{"compound": "tetragonal O4PtSn (110)", "space_group": "#109", "system": "11.6 Å thick film", "method": "DFT (PBEsol)", "electron affinity [eV]": 6.36}
{"compound": "HfTiS4", "space_group": "P21", "system": "(100) surface, 17.4 Å film", "method": "SCAN+rVV10", "electron affinity [eV]": 5.61}
{"compound": "trigonal Hg2S3TeZn2 (11-20)", "space_group": "#156", "system": "8.1 Å thick film", "method": "HISS", "electron affinity [eV]": 3.90}
{"compound": "triclinic Ga3InPSb3 (010)", "space_group": "#1", "system": "10.7 Å thick film", "method": "DFT (PBEsol)", "electron affinity [eV]": 4.16}